r²SCAN+rVV10 run on Br2Ni2Se (P63/mmc) finished: D_calc = 5.83 g/cm³, decomposition energy ΔEd (compound minus competing phases) = 0 meV atom⁻¹, cohesive energy per atom = 3.65 eV per atom
r²SCAN run on Be2PRbS (Amm2) finished: D_calc = 2.78 g/cm³, decomposition energy ΔEd (compound minus competing phases) = 37 meV atom⁻¹
r²SCAN+rVV10 run on BaP2Si (C2/c) finished: D_calc = 3.80 g/cm³, decomposition energy ΔEd (compound minus competing phases) = 55 meV atom⁻¹, cohesive energy per atom = 4.37 eV per atom
r²SCAN run on Sc4Tl3Zr (I4/mcm) finished: D_calc = 7.89 g/cm³, decomposition energy ΔEd (compound minus competing phases) = 2 meV atom⁻¹, cohesive energy per atom = 3.85 eV per atom, DOS at EF = 0.75 per eV per atom
r²SCAN run on Zr5Sn3Sb (P63/mcm) finished: D_calc = 7.69 g/cm³, decomposition energy ΔEd (compound minus competing phases) = -7 meV atom⁻¹, cohesive energy per atom = 5.22 eV per atom, DOS at EF = 0.40 per eV per atom
r²SCAN run on fcc mercury (Fm-3m) finished: D_calc = 12.10 g/cm³, cohesive energy per atom = 0.45 eV per atom, DOS at EF = 0.31 per eV per atom; vs observed: Hg (solid, R-3m): density = 14.26 g/cm³ (single crystal, 227 K), cohesive energy = 68 kJ/mol
r²SCAN+U run on Cr2Mn3O12Si3 (Ia-3d) finished: D_calc = 4.43 g/cm³, decomposition energy ΔEd (compound minus competing phases) = 13 meV atom⁻¹
GGA-PBE run on GaPd3 (Cmcm) finished: D_calc = 10.68 g/cm³, decomposition energy ΔEd (compound minus competing phases) = 16 meV atom⁻¹, cohesive energy per atom = 3.92 eV per atom, DOS at EF = 0.38 per eV per atom
r²SCAN run on CN2OTh (P21/m) finished: D_calc = 6.65 g/cm³, cohesive energy per atom = 6.91 eV per atom
r²SCAN run on BaN2Zr (P4/nmm) finished: D_calc = 5.83 g/cm³, decomposition energy ΔEd (compound minus competing phases) = -136 meV atom⁻¹, cohesive energy per atom = 5.86 eV per atom
r²SCAN run on Fe2Ge2Lu (Pbcm) finished: D_calc = 9.40 g/cm³, decomposition energy ΔEd (compound minus competing phases) = 75 meV atom⁻¹, cohesive energy per atom = 4.63 eV per atom, DOS at EF = 0.04 per eV per atom
r²SCAN run on Cu2NaP2Sr (P63/mmc) finished: D_calc = 4.20 g/cm³, decomposition energy ΔEd (compound minus competing phases) = 30 meV atom⁻¹, cohesive energy per atom = 3.56 eV per atom, DOS at EF = 0.20 per eV per atom
r²SCAN run on MgSnSr (Pnma) finished: D_calc = 4.31 g/cm³, cohesive energy per atom = 2.92 eV per atom, DOS at EF = 0.02 per eV per atom
r²SCAN run on Mn4FeAl8 (Immm) finished: D_calc = 4.57 g/cm³, decomposition energy ΔEd (compound minus competing phases) = 43 meV atom⁻¹, cohesive energy per atom = 3.80 eV per atom, DOS at EF = 0.35 per eV per atom
r²SCAN run on La5Sb2As2Te (P63/mmc), no spin finished: D_calc = 6.12 g/cm³, cohesive energy per atom = 5.00 eV per atom, DOS at EF = 0.30 per eV per atom
GGA-PBE run on potassium tetrachloroborate (KBCl4) (Pmn21) finished: D_calc = 1.77 g/cm³, decomposition energy ΔEd (compound minus competing phases) = -27 meV atom⁻¹, cohesive energy per atom = 3.51 eV per atom
r²SCAN run on uranium(VI) oxide (UO3) (C2221), no spin finished: D_calc = 7.88 g/cm³, cohesive energy per atom = 6.67 eV per atom; vs observed: UO3 (α): density = 8.34 g/cm³ (293 K)
r²SCAN run on CSi3Ti5 (P63/mcm) finished: D_calc = 4.50 g/cm³, decomposition energy ΔEd (compound minus competing phases) = -12 meV atom⁻¹, cohesive energy per atom = 5.87 eV per atom, DOS at EF = 0.56 per eV per atom
r²SCAN run on Al2CNTi4 (P-3m1) finished: D_calc = 4.19 g/cm³, decomposition energy ΔEd (compound minus competing phases) = 4 meV atom⁻¹, cohesive energy per atom = 5.83 eV per atom, DOS at EF = 0.52 per eV per atom; vs observed: Ti2AlC0.5N0.5 (alloy, 211 MAX phase, P63/mmc): density = 4.2 g/cm³
r²SCAN run on BeCaO4Si (P-1) finished: D_calc = 3.07 g/cm³, decomposition energy ΔEd (compound minus competing phases) = 10 meV atom⁻¹, cohesive energy per atom = 6.32 eV per atom
r²SCAN run on aluminum iodate (Al(IO3)3) (P63) finished: D_calc = 4.95 g/cm³, decomposition energy ΔEd (compound minus competing phases) = -49 meV atom⁻¹, cohesive energy per atom = 3.40 eV per atom
r²SCAN+rVV10 run on RuTcI4Cl2 (C2/m) finished: D_calc = 5.18 g/cm³, decomposition energy ΔEd (compound minus competing phases) = 17 meV atom⁻¹, cohesive energy per atom = 3.14 eV per atom
r²SCAN run on BiKO2 (C2/c) finished: D_calc = 6.09 g/cm³
GGA-PBE run on cubic STO (Pm-3m) finished: D_calc = 4.99 g/cm³, decomposition energy ΔEd (compound minus competing phases) = -26 meV atom⁻¹, cohesive energy per atom = 6.39 eV per atom; vs observed: density = 5.13 g/cm³ (isometric, single crystal)